Simulation summary

| compound | system | method | remark | adsorption energy before reaction (negative if bound) [eV] | reaction energy (from the separated reactants to the product) [eV] |
|---|---|---|---|---|---|
| otherwise H-saturated Si(110) | reaction SiHCl3(g) → SiCl3* + H* (dissociative adsorption) at two top atoms that surface each other across a trough (bare Si and bare Si), 1.25 nm² surface cell | rev-vdW-DF2//r²SCAN+rVV10 | not checked against measurements | -0.31 | -2.33 |